Computed values

compound, functional, closest atomic contact across the interface [Å], potential step due to the interface dipole [eV]
Im-3m Ta(100) on F-43m BN(110), r2SCAN+rVV10, 2.09, -1.28